Computed values

LaRhAu2 [I4/mmm]; r2SCAN+SOC; density of states within about 0.2 eV of the Fermi level: 0.198 states/eV per atom; mean Fermi velocity: 6.341 10⁵ m/s
PdPtMgSi [Pmmm, No. 47], on the lattice of MgPtPdGe; PBEsol; density of states within about 0.2 eV of the Fermi level: 0.455 states/eV per atom; mean Fermi velocity: 6.308 10⁵ m/s; Drude plasma energy (mean over directions): 6.575 eV; resistivity times mean free path, ρλ (mean over directions): 9.520 10⁻¹⁶ Ω m²
Y2NO [R-3m], on the lattice of Sc2NO; HSE06; density of states within about 0.2 eV of the Fermi level: 0.166 states/eV per atom; mean Fermi velocity: 10.95 10⁵ m/s
MgPt$_{7}$ [Fm$\bar{3}$m, No. 225]; optB86b-vdW (remark: doubtful); density of states within about 0.2 eV of the Fermi level: 1.063 states/eV per atom
ZrGeSb [P4/nmm], -1% uniaxial strain along [001]; OFR2; density of states within about 0.2 eV of the Fermi level: 0.333 states/eV per atom; energy relative to the unstrained cell: 1.214 meV/atom; uniaxial stress, positive in tension: -1.976 GPa
EuFeCoP2 [I-4m2]; LDA+U; density of states within about 0.2 eV of the Fermi level: 0.532 states/eV per atom; spin polarisation near the Fermi level: 5.00 %; largest spin moment on one atom: 6.697 μB
CoLuC$_{2}$ [Amm2, No. 38], +2.25% shear strain between [001] and [010]; r²SCAN; density of states within about 0.2 eV of the Fermi level: 0.364 states/eV per atom; energy relative to the unstrained cell: 2.686 meV/atom; shear stress: 3.400 GPa
GaPd$_{2}$La [P6$_{3}$/mmc, No. 194], on the lattice of ScPd2Ga; PBEsol; density of states within about 0.2 eV of the Fermi level: 0.450 states/eV per atom